Relaxed structures from a DFT study of these cases:
- a 2-atom Sn cluster on Si(111), with one CH3 on each top Si atom
- a single Sn adatom on Si(111), with one CH3 on each top Si atom
- a 3-atom Sn cluster on Si(111), with one CH3 on each top Si atom
- a 4-atom Sn cluster on Si(111), with one CH3 on each top Si atom
- a 5-atom Sn cluster on Si(111), with one CH3 on each top Si atom
- a 6-atom Sn cluster on Si(111), with one CH3 on each top Si atom

They can include metastable forms and reference structures, such as a clean host or a free molecule. Learned potentials proposed many of the starting structures, and made any amorphous part.

A slab (C9H36Si54Sn3, net moment 1.9 μB), relaxed in rev-vdW-DF2 with the first 27 atoms held:
102
Lattice="11.531 0 0 -5.7655 9.9861 0 0 0 29.4" pbc="T T F"
H 1.919 1.111 2
H 5.762 1.111 2
H 9.606 1.111 2
H -0.003 4.44 2
H 3.841 4.44 2
H 7.684 4.44 2
H -1.925 7.769 2
H 1.919 7.769 2
H 5.762 7.769 2
Si 1.919 1.111 3.496
Si 5.762 1.111 3.496
Si 9.606 1.111 3.496
Si -0.003 4.44 3.496
Si 3.841 4.44 3.496
Si 7.684 4.44 3.496
Si -1.925 7.769 3.496
Si 1.919 7.769 3.496
Si 5.762 7.769 3.496
Si 3.841 0.002 4.28
Si 7.684 0.002 4.28
Si 11.528 0.002 4.28
Si 1.919 3.33 4.28
Si 5.762 3.33 4.28
Si 9.606 3.33 4.28
Si -0.003 6.659 4.28
Si 3.841 6.659 4.28
Si 7.684 6.659 4.28
Si 3.84 0.002 6.637
Si 7.684 0.001 6.636
Si 11.528 0.001 6.636
Si 1.919 3.33 6.636
Si 5.762 3.33 6.636
Si 9.606 3.33 6.636
Si -0.003 6.66 6.636
Si 3.84 6.659 6.635
Si 7.684 6.66 6.636
Si -0.003 2.22 7.428
Si 3.84 2.221 7.432
Si 7.684 2.22 7.428
Si 1.919 5.55 7.429
Si -1.925 5.55 7.427
Si 5.761 5.55 7.428
Si -3.847 8.879 7.431
Si -0.003 8.878 7.431
Si 3.84 8.877 7.429
Si -0.002 2.22 9.783
Si 3.84 2.22 9.789
Si 7.683 2.22 9.783
Si -1.924 5.551 9.782
Si 1.921 5.551 9.786
Si 5.76 5.551 9.784
Si -3.847 8.879 9.788
Si -0.003 8.879 9.788
Si 3.84 8.877 9.786
Si 1.918 1.112 10.586
Si 5.763 1.111 10.584
Si 9.607 1.111 10.576
Si -0.002 4.439 10.574
Si 3.841 4.44 10.584
Si 7.683 4.441 10.571
Si -1.925 7.768 10.583
Si 1.918 7.769 10.585
Si 5.762 7.769 10.584
C 1.912 1.115 12.501
C 5.763 1.111 12.499
C 9.602 1.11 12.491
C -0.009 4.436 12.488
C 3.843 4.441 12.5
C 7.687 4.439 12.485
C -1.928 7.767 12.498
C 1.916 7.767 12.5
C 5.761 7.769 12.499
H 2.537 0.302 12.899
H 6.396 0.305 12.894
H 10.227 0.298 12.891
H 0.894 0.982 12.893
H 4.747 0.966 12.893
H 8.582 0.971 12.879
H 2.303 2.064 12.895
H 6.145 2.063 12.895
H 9.988 2.058 12.89
H 0.635 3.641 12.89
H 4.472 3.629 12.893
H 8.33 3.635 12.871
H -1.025 4.269 12.873
H 2.826 4.302 12.895
H 6.675 4.284 12.887
H 0.35 5.396 12.887
H 4.232 5.391 12.893
H 8.067 5.391 12.883
H -1.297 6.958 12.894
H 2.546 6.956 12.894
H 6.396 6.963 12.894
H -2.944 7.622 12.891
H 0.899 7.625 12.893
H 4.745 7.622 12.892
H -1.545 8.718 12.895
H 2.301 8.717 12.897
H 6.141 8.722 12.893
Sn 8.3 2.439 16.071
Sn -1.778 4.927 16.068
Sn -0.635 2.593 17.248

A slab (C9H36Si54Sn4), relaxed in r2SCAN+rVV10 with the first 27 atoms held:
103
Lattice="11.531 0 0 -5.7655 9.9861 0 0 0 29.4" pbc="T T F"
H 1.919 1.111 2
H 5.762 1.111 2
H 9.606 1.111 2
H -0.003 4.44 2
H 3.841 4.44 2
H 7.684 4.44 2
H -1.925 7.769 2
H 1.919 7.769 2
H 5.762 7.769 2
Si 1.919 1.111 3.496
Si 5.762 1.111 3.496
Si 9.606 1.111 3.496
Si -0.003 4.44 3.496
Si 3.841 4.44 3.496
Si 7.684 4.44 3.496
Si -1.925 7.769 3.496
Si 1.919 7.769 3.496
Si 5.762 7.769 3.496
Si 3.841 0.002 4.28
Si 7.684 0.002 4.28
Si 11.528 0.002 4.28
Si 1.919 3.33 4.28
Si 5.762 3.33 4.28
Si 9.606 3.33 4.28
Si -0.003 6.659 4.28
Si 3.841 6.659 4.28
Si 7.684 6.659 4.28
Si 3.84 0.002 6.63
Si 7.683 0.001 6.629
Si 11.528 0 6.628
Si 1.92 3.33 6.628
Si 5.76 3.331 6.629
Si 9.605 3.331 6.628
Si -0.003 6.66 6.629
Si 3.841 6.658 6.627
Si 7.682 6.66 6.628
Si -0.003 2.22 7.407
Si 3.84 2.22 7.417
Si 7.681 2.221 7.408
Si -1.927 5.552 7.408
Si 1.92 5.551 7.41
Si 5.761 5.55 7.415
Si -3.847 8.879 7.416
Si -0.005 8.879 7.416
Si 3.839 8.876 7.41
Si -0.001 2.22 9.754
Si 3.84 2.222 9.768
Si 7.677 2.223 9.756
Si -1.929 5.555 9.756
Si 1.923 5.553 9.758
Si 5.759 5.552 9.767
Si -3.849 8.879 9.767
Si -0.005 8.879 9.767
Si 3.838 8.872 9.759
Si 9.602 1.11 10.526
Si -0.004 4.444 10.527
Si 7.684 4.441 10.547
Si 1.917 1.113 10.556
Si 5.761 1.112 10.559
Si 3.839 4.441 10.559
Si -1.927 7.77 10.558
Si 1.915 7.769 10.557
Si 5.76 7.771 10.559
C 9.598 1.11 12.434
C -0.004 4.451 12.434
C 1.906 1.117 12.461
C 5.769 1.109 12.465
C 3.837 4.44 12.465
C 7.695 4.433 12.452
C -1.93 7.763 12.464
C 1.915 7.766 12.463
C 5.754 7.773 12.464
H 10.2 0.287 12.826
H 0.892 0.989 12.848
H 8.578 1.002 12.812
H 10.005 2.043 12.826
H 0.614 3.644 12.832
H 8.323 3.622 12.829
H -1.017 4.319 12.821
H 0.389 5.397 12.813
H 2.518 0.306 12.862
H 6.39 0.3 12.853
H 4.76 0.975 12.86
H 6.159 2.05 12.859
H 2.297 2.056 12.856
H 4.448 3.624 12.856
H 2.826 4.317 12.857
H 6.691 4.292 12.856
H 4.237 5.376 12.858
H 8.087 5.371 12.85
H -1.322 6.944 12.855
H 2.521 6.947 12.856
H 6.375 6.967 12.859
H -2.942 7.643 12.854
H 4.743 7.637 12.853
H 0.903 7.651 12.856
H -1.526 8.696 12.861
H 2.32 8.699 12.86
H 6.14 8.715 12.858
Sn 9.094 0.838 15.937
Sn -0.007 2.271 16.047
Sn -0.199 5.085 15.955
Sn 8.899 3.654 16.063

A slab (C9H36Si54Sn4), relaxed in r2SCAN+rVV10 with the first 27 atoms held:
103
Lattice="11.531 0 0 -5.7655 9.9861 0 0 0 29.4" pbc="T T F"
H 1.919 1.111 2
H 5.762 1.111 2
H 9.606 1.111 2
H -0.003 4.44 2
H 3.841 4.44 2
H 7.684 4.44 2
H -1.925 7.769 2
H 1.919 7.769 2
H 5.762 7.769 2
Si 1.919 1.111 3.496
Si 5.762 1.111 3.496
Si 9.606 1.111 3.496
Si -0.003 4.44 3.496
Si 3.841 4.44 3.496
Si 7.684 4.44 3.496
Si -1.925 7.769 3.496
Si 1.919 7.769 3.496
Si 5.762 7.769 3.496
Si 3.841 0.002 4.28
Si 7.684 0.002 4.28
Si 11.528 0.002 4.28
Si 1.919 3.33 4.28
Si 5.762 3.33 4.28
Si 9.606 3.33 4.28
Si -0.003 6.659 4.28
Si 3.841 6.659 4.28
Si 7.684 6.659 4.28
Si 3.839 0.002 6.633
Si 7.682 0.001 6.63
Si 11.527 0.002 6.632
Si 1.918 3.332 6.632
Si 5.759 3.332 6.631
Si 9.606 3.332 6.631
Si -0.003 6.66 6.631
Si 3.837 6.66 6.63
Si 7.682 6.661 6.631
Si -0.004 2.222 7.413
Si 3.838 2.222 7.417
Si 7.681 2.221 7.407
Si -1.926 5.552 7.411
Si 1.916 5.551 7.42
Si 5.758 5.553 7.412
Si -3.849 8.88 7.418
Si -0.006 8.879 7.416
Si 3.838 8.878 7.414
Si -0.002 2.225 9.765
Si 3.835 2.226 9.771
Si 7.682 2.225 9.756
Si -1.924 5.557 9.762
Si 1.917 5.554 9.775
Si 5.755 5.557 9.763
Si -3.85 8.882 9.772
Si -0.006 8.879 9.769
Si 3.838 8.878 9.766
Si 5.761 1.116 10.546
Si 9.604 1.115 10.539
Si 7.679 4.447 10.532
Si 1.915 1.115 10.562
Si -0.008 4.443 10.557
Si 3.838 4.444 10.563
Si -1.929 7.773 10.562
Si 1.915 7.773 10.564
Si 5.759 7.773 10.561
C 9.597 1.118 12.445
C 7.675 4.442 12.436
C 1.914 1.118 12.469
C 5.77 1.106 12.458
C -0.028 4.438 12.466
C 3.84 4.442 12.47
C -1.932 7.765 12.469
C 1.912 7.774 12.471
C 5.752 7.772 12.467
H 6.381 0.278 12.827
H 10.198 0.3 12.848
H 8.58 1.007 12.828
H 10 2.055 12.835
H 8.284 3.625 12.826
H -1.051 4.319 12.833
H 6.661 4.315 12.824
H 8.068 5.378 12.838
H 2.52 0.3 12.862
H 0.901 1.001 12.86
H 4.76 0.985 12.855
H 6.182 2.039 12.852
H 2.318 2.053 12.86
H 0.569 3.616 12.868
H 4.434 3.615 12.864
H 2.825 4.339 12.86
H 0.368 5.371 12.87
H 4.257 5.37 12.865
H -1.33 6.942 12.859
H 2.511 6.951 12.864
H 6.351 6.95 12.863
H -2.947 7.65 12.856
H 0.898 7.665 12.86
H 4.737 7.661 12.853
H -1.525 8.695 12.87
H 2.325 8.705 12.866
H 6.159 8.704 12.861
Sn 6.58 0.844 15.99
Sn 9.236 1.822 16.031
Sn 6.899 3.654 16.044
Sn -1.985 4.632 16.028

A slab (C9H36Si54Sn4), relaxed in r2SCAN+rVV10 with the first 27 atoms held:
103
Lattice="11.531 0 0 -5.7655 9.9861 0 0 0 29.4" pbc="T T F"
H 1.919 1.111 2
H 5.762 1.111 2
H 9.606 1.111 2
H -0.003 4.44 2
H 3.841 4.44 2
H 7.684 4.44 2
H -1.925 7.769 2
H 1.919 7.769 2
H 5.762 7.769 2
Si 1.919 1.111 3.496
Si 5.762 1.111 3.496
Si 9.606 1.111 3.496
Si -0.003 4.44 3.496
Si 3.841 4.44 3.496
Si 7.684 4.44 3.496
Si -1.925 7.769 3.496
Si 1.919 7.769 3.496
Si 5.762 7.769 3.496
Si 3.841 0.002 4.28
Si 7.684 0.002 4.28
Si 11.528 0.002 4.28
Si 1.919 3.33 4.28
Si 5.762 3.33 4.28
Si 9.606 3.33 4.28
Si -0.003 6.659 4.28
Si 3.841 6.659 4.28
Si 7.684 6.659 4.28
Si 3.844 0.002 6.627
Si 7.685 0.004 6.627
Si 11.528 0.003 6.627
Si 1.92 3.33 6.63
Si 5.764 3.328 6.628
Si 9.606 3.329 6.628
Si -0.001 6.658 6.629
Si 3.841 6.659 6.629
Si 7.686 6.656 6.627
Si -0.003 2.221 7.414
Si 3.842 2.22 7.414
Si 7.686 2.221 7.418
Si -1.923 5.548 7.411
Si 1.921 5.549 7.417
Si 5.763 5.546 7.407
Si -3.845 8.878 7.4
Si 0.001 8.878 7.411
Si 3.84 8.88 7.409
Si -3.842 8.876 9.745
Si -0.004 2.223 9.764
Si 3.846 2.221 9.764
Si 7.687 2.22 9.771
Si -1.921 5.547 9.76
Si 1.921 5.549 9.768
Si 5.763 5.543 9.755
Si 0.004 8.88 9.76
Si 3.838 8.882 9.758
Si 1.921 1.107 10.536
Si -1.921 7.769 10.534
Si 5.763 7.767 10.519
Si 5.765 1.109 10.56
Si 9.61 1.111 10.563
Si 0 4.441 10.559
Si 3.844 4.439 10.559
Si 7.687 4.443 10.553
Si 1.922 7.768 10.558
C 1.914 1.093 12.448
C -1.927 7.779 12.439
C 5.761 7.767 12.422
C 5.766 1.109 12.466
C 9.611 1.117 12.471
C -0.001 4.446 12.466
C 3.853 4.429 12.466
C 7.683 4.463 12.463
C 1.927 7.772 12.464
H 2.523 0.269 12.827
H 0.894 0.968 12.821
H 2.311 2.028 12.848
H 4.458 3.604 12.846
H 8.094 5.404 12.835
H -1.328 6.96 12.843
H 6.381 6.96 12.817
H 4.75 7.637 12.812
H -2.943 7.673 12.827
H -1.517 8.714 12.826
H 6.154 8.708 12.811
H 6.367 0.286 12.858
H 10.208 0.294 12.871
H 4.755 1.002 12.863
H 8.598 1.015 12.864
H 6.18 2.041 12.856
H 10.028 2.05 12.857
H 0.605 3.629 12.861
H 8.286 3.649 12.87
H -1.012 4.333 12.86
H 2.843 4.315 12.863
H 6.669 4.356 12.853
H 0.405 5.382 12.854
H 4.266 5.358 12.864
H 2.53 6.949 12.855
H 0.916 7.663 12.862
H 2.341 8.704 12.854
Sn 1.657 0.592 15.901
Sn 6.032 8.11 15.97
Sn -2.534 8.227 16.01
Sn 7.605 5.779 16.175

A slab (C9H36Si54Sn4), relaxed in r2SCAN+rVV10 with the first 27 atoms held:
103
Lattice="11.531 0 0 -5.7655 9.9861 0 0 0 29.4" pbc="T T F"
H 1.919 1.111 2
H 5.762 1.111 2
H 9.606 1.111 2
H -0.003 4.44 2
H 3.841 4.44 2
H 7.684 4.44 2
H -1.925 7.769 2
H 1.919 7.769 2
H 5.762 7.769 2
Si 1.919 1.111 3.496
Si 5.762 1.111 3.496
Si 9.606 1.111 3.496
Si -0.003 4.44 3.496
Si 3.841 4.44 3.496
Si 7.684 4.44 3.496
Si -1.925 7.769 3.496
Si 1.919 7.769 3.496
Si 5.762 7.769 3.496
Si 3.841 0.002 4.28
Si 7.684 0.002 4.28
Si 11.528 0.002 4.28
Si 1.919 3.33 4.28
Si 5.762 3.33 4.28
Si 9.606 3.33 4.28
Si -0.003 6.659 4.28
Si 3.841 6.659 4.28
Si 7.684 6.659 4.28
Si 3.84 0.002 6.628
Si 7.684 0.002 6.629
Si 11.527 0.002 6.629
Si 1.918 3.331 6.628
Si 5.762 3.331 6.628
Si 9.606 3.331 6.629
Si -0.005 6.66 6.628
Si 3.84 6.66 6.629
Si 7.685 6.66 6.628
Si -0.004 2.221 7.413
Si 3.84 2.221 7.409
Si 7.684 2.222 7.412
Si -1.925 5.55 7.413
Si 1.917 5.551 7.409
Si 5.762 5.551 7.41
Si -3.848 8.879 7.412
Si -0.004 8.878 7.411
Si 3.84 8.879 7.413
Si -0.004 2.222 9.764
Si 3.84 2.222 9.758
Si 7.684 2.222 9.762
Si -1.925 5.549 9.764
Si 1.915 5.552 9.758
Si 5.764 5.552 9.758
Si -3.847 8.878 9.762
Si -0.004 8.878 9.76
Si 3.84 8.88 9.764
Si 1.919 1.112 10.547
Si 5.761 1.112 10.545
Si 3.839 4.444 10.537
Si 9.604 1.113 10.554
Si -0.003 4.441 10.554
Si 7.683 4.441 10.552
Si -1.925 7.769 10.551
Si 1.918 7.77 10.55
Si 5.761 7.769 10.551
C 3.835 4.444 12.441
C 1.923 1.116 12.454
C 5.761 1.116 12.45
C 9.603 1.117 12.46
C -0.003 4.443 12.46
C 7.677 4.442 12.457
C -1.926 7.773 12.457
C 1.914 7.77 12.457
C 5.76 7.768 12.457
H 2.544 0.309 12.847
H 6.379 0.308 12.847
H 4.75 0.99 12.844
H 2.316 2.061 12.836
H 6.152 2.059 12.836
H 9.995 2.059 12.849
H 4.456 3.638 12.835
H 2.823 4.305 12.829
H 6.665 4.321 12.846
H 0.399 5.38 12.849
H 4.221 5.384 12.839
H 8.076 5.379 12.849
H 2.526 6.955 12.849
H 6.385 6.964 12.849
H -2.937 7.643 12.848
H 0.902 7.647 12.845
H 4.749 7.629 12.846
H -1.533 8.714 12.845
H 2.313 8.708 12.848
H 6.142 8.713 12.848
H 10.222 0.308 12.853
H 0.914 0.99 12.851
H 8.593 0.988 12.851
H 0.606 3.628 12.857
H 8.284 3.627 12.854
H -1.015 4.325 12.851
H -1.308 6.964 12.85
Sn 2.85 2.97 16.005
Sn 5.676 3.002 15.993
Sn 4.131 2.467 18.472
Sn 6.95 2.545 18.474

A slab (C9H36Si54Sn4), relaxed in PBEsol with the first 27 atoms held:
103
Lattice="11.531 0 0 -5.7655 9.9861 0 0 0 29.4" pbc="T T F"
H 1.919 1.111 2
H 5.762 1.111 2
H 9.606 1.111 2
H -0.003 4.44 2
H 3.841 4.44 2
H 7.684 4.44 2
H -1.925 7.769 2
H 1.919 7.769 2
H 5.762 7.769 2
Si 1.919 1.111 3.496
Si 5.762 1.111 3.496
Si 9.606 1.111 3.496
Si -0.003 4.44 3.496
Si 3.841 4.44 3.496
Si 7.684 4.44 3.496
Si -1.925 7.769 3.496
Si 1.919 7.769 3.496
Si 5.762 7.769 3.496
Si 3.841 0.002 4.28
Si 7.684 0.002 4.28
Si 11.528 0.002 4.28
Si 1.919 3.33 4.28
Si 5.762 3.33 4.28
Si 9.606 3.33 4.28
Si -0.003 6.659 4.28
Si 3.841 6.659 4.28
Si 7.684 6.659 4.28
Si 3.844 0.002 6.624
Si 7.685 0.004 6.624
Si 11.528 0.003 6.624
Si 1.92 3.33 6.627
Si 5.764 3.328 6.625
Si 9.606 3.329 6.625
Si -0.001 6.658 6.626
Si 3.841 6.659 6.626
Si 7.686 6.656 6.624
Si -0.003 2.221 7.407
Si 3.842 2.22 7.407
Si 7.686 2.221 7.412
Si -1.923 5.548 7.405
Si 1.921 5.549 7.41
Si 5.763 5.546 7.401
Si -3.845 8.878 7.394
Si 0.001 8.878 7.405
Si 3.84 8.88 7.403
Si 5.763 5.543 9.746
Si -3.842 8.876 9.736
Si 3.838 8.882 9.749
Si -0.004 2.223 9.756
Si 3.846 2.221 9.756
Si 7.687 2.22 9.763
Si -1.921 5.547 9.752
Si 1.921 5.549 9.759
Si 0.004 8.88 9.752
Si 1.921 1.107 10.525
Si 5.765 1.109 10.55
Si 0 4.441 10.549
Si 3.844 4.439 10.548
Si 7.687 4.443 10.543
Si -1.921 7.769 10.524
Si 1.922 7.768 10.548
Si 5.763 7.767 10.509
Si 9.61 1.111 10.553
C 1.914 1.093 12.438
C -1.927 7.779 12.429
C 5.761 7.767 12.412
C 5.766 1.109 12.455
C 9.611 1.117 12.461
C -0.001 4.446 12.455
C 3.853 4.429 12.455
C 7.683 4.463 12.452
C 1.927 7.772 12.454
H 2.561 0.286 12.818
H 6.404 0.303 12.849
H 0.889 0.927 12.812
H 2.278 2.052 12.839
H 6.147 2.065 12.847
H 9.995 2.074 12.848
H 4.495 3.62 12.837
H 6.664 4.315 12.844
H 0.372 5.406 12.845
H 8.061 5.429 12.826
H -1.29 6.977 12.834
H 2.567 6.966 12.846
H 6.419 6.977 12.808
H -2.948 7.632 12.818
H 4.745 7.596 12.803
H -1.55 8.739 12.817
H 2.308 8.728 12.845
H 6.121 8.733 12.802
H 10.245 0.311 12.862
H 4.75 0.961 12.854
H 8.594 0.974 12.855
H 0.643 3.645 12.852
H 8.324 3.666 12.861
H -1.017 4.292 12.851
H 2.838 4.274 12.854
H 4.233 5.382 12.855
H 0.912 7.622 12.853
Sn 1.657 0.592 15.892
Sn 6.032 8.11 15.96
Sn -2.534 8.227 16
Sn 7.605 5.779 16.166

A slab (C9H36Si54Sn4), relaxed in rev-vdW-DF2 with the first 27 atoms held:
103
Lattice="11.531 0 0 -5.7655 9.9861 0 0 0 29.4" pbc="T T F"
H 1.919 1.111 2
H 5.762 1.111 2
H 9.606 1.111 2
H -0.003 4.44 2
H 3.841 4.44 2
H 7.684 4.44 2
H -1.925 7.769 2
H 1.919 7.769 2
H 5.762 7.769 2
Si 1.919 1.111 3.496
Si 5.762 1.111 3.496
Si 9.606 1.111 3.496
Si -0.003 4.44 3.496
Si 3.841 4.44 3.496
Si 7.684 4.44 3.496
Si -1.925 7.769 3.496
Si 1.919 7.769 3.496
Si 5.762 7.769 3.496
Si 3.841 0.002 4.28
Si 7.684 0.002 4.28
Si 11.528 0.002 4.28
Si 1.919 3.33 4.28
Si 5.762 3.33 4.28
Si 9.606 3.33 4.28
Si -0.003 6.659 4.28
Si 3.841 6.659 4.28
Si 7.684 6.659 4.28
Si 3.842 0.002 6.635
Si 7.684 0.004 6.635
Si 11.527 0.002 6.635
Si 1.919 3.33 6.638
Si 5.762 3.328 6.636
Si 9.606 3.329 6.636
Si -0.002 6.659 6.637
Si 3.84 6.659 6.637
Si 7.684 6.657 6.635
Si -0.003 2.221 7.431
Si 3.84 2.22 7.431
Si 7.684 2.221 7.434
Si -1.924 5.547 7.427
Si 1.919 5.549 7.433
Si 5.761 5.546 7.425
Si -3.846 8.878 7.419
Si -0.001 8.879 7.427
Si 3.838 8.88 7.426
Si -0.005 2.22 9.789
Si 3.843 2.22 9.79
Si 7.684 2.22 9.794
Si -1.923 5.544 9.783
Si 1.919 5.549 9.791
Si 5.76 5.543 9.78
Si -3.846 8.875 9.771
Si 0.002 8.879 9.784
Si 3.835 8.88 9.781
Si 1.919 1.106 10.571
Si 5.762 1.109 10.589
Si 9.607 1.109 10.588
Si -0.002 4.439 10.588
Si 3.84 4.439 10.588
Si 7.684 4.442 10.583
Si -1.922 7.767 10.561
Si 1.919 7.767 10.587
Si 5.759 7.766 10.554
C 1.915 1.09 12.493
C 5.762 1.108 12.505
C 9.608 1.113 12.504
C -0.004 4.442 12.504
C 3.847 4.433 12.504
C 7.682 4.462 12.502
C -1.926 7.773 12.474
C 1.923 7.77 12.503
C 5.757 7.767 12.466
H 2.55 0.276 12.874
H 6.389 0.295 12.9
H 10.23 0.299 12.905
H 0.893 0.939 12.871
H 4.746 0.973 12.903
H 8.591 0.983 12.901
H 2.293 2.041 12.894
H 6.154 2.057 12.9
H 10.003 2.062 12.895
H 0.627 3.635 12.903
H 4.477 3.619 12.892
H 8.311 3.657 12.909
H -1.021 4.301 12.899
H 2.832 4.291 12.902
H 6.664 4.329 12.896
H 0.38 5.394 12.897
H 4.236 5.38 12.904
H 8.071 5.42 12.877
H -1.303 6.963 12.88
H 2.549 6.957 12.896
H 6.402 6.97 12.864
H -2.946 7.641 12.864
H 0.907 7.636 12.901
H 4.743 7.611 12.862
H -1.537 8.725 12.866
H 2.317 8.718 12.896
H 6.13 8.725 12.858
Sn 1.667 0.684 16.033
Sn 6.032 8.17 16.101
Sn -2.498 8.297 16.116
Sn 7.635 5.81 16.272

A slab (C9H36Si54Sn4), relaxed in PBEsol with the first 27 atoms held:
103
Lattice="11.531 0 0 -5.7655 9.9861 0 0 0 29.4" pbc="T T F"
H 1.919 1.111 2
H 5.762 1.111 2
H 9.606 1.111 2
H -0.003 4.44 2
H 3.841 4.44 2
H 7.684 4.44 2
H -1.925 7.769 2
H 1.919 7.769 2
H 5.762 7.769 2
Si 1.919 1.111 3.496
Si 5.762 1.111 3.496
Si 9.606 1.111 3.496
Si -0.003 4.44 3.496
Si 3.841 4.44 3.496
Si 7.684 4.44 3.496
Si -1.925 7.769 3.496
Si 1.919 7.769 3.496
Si 5.762 7.769 3.496
Si 3.841 0.002 4.28
Si 7.684 0.002 4.28
Si 11.528 0.002 4.28
Si 1.919 3.33 4.28
Si 5.762 3.33 4.28
Si 9.606 3.33 4.28
Si -0.003 6.659 4.28
Si 3.841 6.659 4.28
Si 7.684 6.659 4.28
Si 3.84 0.002 6.625
Si 7.684 0.002 6.626
Si 11.527 0.002 6.626
Si 1.918 3.331 6.625
Si 5.762 3.331 6.625
Si 9.606 3.331 6.626
Si -0.005 6.66 6.624
Si 3.84 6.66 6.625
Si 7.685 6.66 6.625
Si -0.004 2.221 7.407
Si 3.84 2.221 7.403
Si 7.684 2.222 7.406
Si -1.925 5.55 7.407
Si 1.917 5.551 7.403
Si 5.762 5.551 7.404
Si -3.848 8.879 7.406
Si -0.004 8.878 7.405
Si 3.84 8.879 7.407
Si 3.84 2.222 9.749
Si 1.915 5.552 9.75
Si 5.764 5.552 9.75
Si -0.004 2.222 9.755
Si 7.684 2.222 9.753
Si -1.925 5.549 9.755
Si -3.847 8.878 9.754
Si -0.004 8.878 9.752
Si 3.84 8.88 9.755
Si 1.919 1.112 10.537
Si 5.761 1.112 10.535
Si 9.604 1.113 10.544
Si -0.003 4.441 10.544
Si 3.839 4.444 10.527
Si 7.683 4.441 10.541
Si -1.925 7.769 10.541
Si 1.918 7.77 10.54
Si 5.761 7.769 10.541
C 1.923 1.116 12.444
C 5.761 1.116 12.44
C 9.603 1.117 12.449
C -0.003 4.443 12.449
C 3.835 4.444 12.431
C 7.677 4.442 12.446
C -1.926 7.773 12.447
C 1.914 7.77 12.446
C 5.76 7.768 12.446
H 2.582 0.325 12.838
H 6.417 0.325 12.838
H 10.259 0.325 12.844
H 0.909 0.949 12.842
H 4.745 0.949 12.835
H 8.588 0.947 12.842
H 2.283 2.085 12.827
H 6.119 2.083 12.827
H 9.962 2.083 12.84
H 0.644 3.645 12.848
H 8.322 3.644 12.845
H 4.494 3.654 12.826
H -1.02 4.284 12.842
H 2.819 4.264 12.82
H 6.66 4.28 12.837
H 0.366 5.404 12.84
H 4.188 5.409 12.831
H 8.043 5.404 12.84
H -1.27 6.98 12.841
H 2.564 6.972 12.84
H 6.422 6.981 12.84
H -2.941 7.602 12.839
H 0.897 7.606 12.836
H 4.745 7.588 12.837
H -1.567 8.739 12.836
H 2.28 8.732 12.838
H 6.109 8.738 12.838
Sn 2.85 2.97 15.995
Sn 5.676 3.002 15.984
Sn 4.131 2.467 18.463
Sn 6.95 2.545 18.465

A slab (C9H36Si54Sn4), relaxed in rev-vdW-DF2 with the first 27 atoms held:
103
Lattice="11.531 0 0 -5.7655 9.9861 0 0 0 29.4" pbc="T T F"
H 1.919 1.111 2
H 5.762 1.111 2
H 9.606 1.111 2
H -0.003 4.44 2
H 3.841 4.44 2
H 7.684 4.44 2
H -1.925 7.769 2
H 1.919 7.769 2
H 5.762 7.769 2
Si 1.919 1.111 3.496
Si 5.762 1.111 3.496
Si 9.606 1.111 3.496
Si -0.003 4.44 3.496
Si 3.841 4.44 3.496
Si 7.684 4.44 3.496
Si -1.925 7.769 3.496
Si 1.919 7.769 3.496
Si 5.762 7.769 3.496
Si 3.841 0.002 4.28
Si 7.684 0.002 4.28
Si 11.528 0.002 4.28
Si 1.919 3.33 4.28
Si 5.762 3.33 4.28
Si 9.606 3.33 4.28
Si -0.003 6.659 4.28
Si 3.841 6.659 4.28
Si 7.684 6.659 4.28
Si 3.841 0.002 6.636
Si 7.684 0.002 6.637
Si 11.528 0.002 6.637
Si 1.919 3.331 6.636
Si 5.763 3.331 6.636
Si 9.607 3.331 6.636
Si -3.846 6.659 6.636
Si -0.004 6.659 6.635
Si 3.841 6.66 6.636
Si -0.003 2.221 7.43
Si 3.841 2.221 7.426
Si 7.685 2.221 7.428
Si -1.925 5.55 7.43
Si 1.917 5.551 7.426
Si 5.763 5.551 7.426
Si -3.847 8.878 7.429
Si -0.003 8.878 7.428
Si 3.841 8.879 7.43
Si -0.003 2.221 9.787
Si 3.841 2.221 9.781
Si 7.685 2.221 9.785
Si -1.924 5.548 9.787
Si 1.917 5.551 9.782
Si 5.765 5.551 9.782
Si -3.846 8.877 9.786
Si -0.003 8.877 9.784
Si 3.841 8.879 9.788
Si 1.92 1.111 10.577
Si 5.763 1.111 10.575
Si 9.606 1.112 10.584
Si -0.002 4.44 10.583
Si 3.84 4.443 10.568
Si 7.684 4.44 10.581
Si -1.924 7.768 10.581
Si 1.919 7.769 10.58
Si 5.763 7.768 10.581
C 1.926 1.114 12.494
C 5.762 1.113 12.49
C 9.605 1.116 12.5
C -0.001 4.442 12.499
C 3.837 4.444 12.481
C 7.68 4.441 12.496
C -1.924 7.771 12.497
C 1.917 7.769 12.497
C 5.762 7.766 12.497
H 2.568 0.313 12.887
H 6.402 0.312 12.887
H 10.245 0.314 12.895
H 0.912 0.964 12.893
H 4.746 0.962 12.884
H 8.59 0.965 12.894
H 2.302 2.072 12.88
H 6.136 2.07 12.881
H 9.981 2.072 12.892
H 0.631 3.635 12.897
H 4.481 3.646 12.878
H 8.312 3.634 12.894
H -1.018 4.299 12.893
H 2.822 4.284 12.873
H 6.664 4.296 12.89
H 0.382 5.395 12.891
H 4.207 5.4 12.879
H 8.062 5.394 12.891
H -1.284 6.969 12.892
H 2.551 6.962 12.891
H 6.407 6.967 12.891
H -2.939 7.62 12.891
H 0.901 7.623 12.889
H 4.748 7.607 12.89
H -1.548 8.727 12.889
H 2.298 8.722 12.89
H 6.131 8.724 12.891
Sn 2.793 2.959 16.127
Sn 5.654 2.993 16.089
Sn 4.109 2.369 18.592
Sn 6.962 2.437 18.569
